DFT results

dissociation of cyclo[CH(O)CH2CH2CHCHCH]* into chd* and O* on the W(110) surface, chd: 1,3-cyclohexadiene
functional: r2SCAN+rVV10//rev-vdW-DF2
remark: not checked against measurements
ΔE of reaction with adsorbates at infinite separation: -1.56 eV

H-terminated Si0.5Ge0.5(100)-(2×1) (one H per dimer atom), reaction Ge-H* + SiH3Me → Ge-SiH2Me* + H2 (SiH3Me = methylsilane), 1.22 nm² of surface per supercell
functional: HSE06-D3(BJ)//r2SCAN+rVV10
remark: not checked against measurements; one random arrangement of the alloy
ΔE_rxn (separated reactants → adsorbed products): -0.49 eV
reaction energy from the separated reactants to the separated products: -0.44 eV
energy required to desorb the gaseous product: 0.05 eV

amorphous Al2O3 with 7.2 OH/nm², reaction Mo(CO)6 → Mo(CO)5* + CO at a full inhibitor layer of bis(dimethylamino)dimethylsilane (bound by SiMe2(NMe2)2 + H* → SiC4H12N* + C2H7N; 1.8 per nm²), less one molecule per cell,, 1.11 nm² of surface per supercell
functional: rev-vdW-DF2//r2SCAN+rVV10
remark: not checked against measurements; one patch of a glass that a learned potential made; the slab has a lower form
ΔE_rxn (separated reactants → adsorbed products): -0.15 eV
reaction energy from the separated reactants to the separated products: 0.06 eV

the reaction H2* → 2 H* on Mo/N-terminated β-Mo2N(001)
functional: r2SCAN+rVV10//rev-vdW-DF2
remark: not checked against measurements
ΔE of reaction with adsorbates at infinite separation: -0.29 eV